Calculated properties

interstitial H in amorphous InGaZnO4 of low density (5.24 g/cm³), 168-atom sample no. 4 by HISS + transition-state theory with r2SCAN prefactors (remark: a learned potential made the glass; the activation energy is too high, to judge by measurements; the highest saddle's energy is only estimated) → activation energy for defect diffusion (charge +1, 100–400 °C) 1.32 eV, log10 D0 (cm²/s), q = +1, 100–400 °C -2.8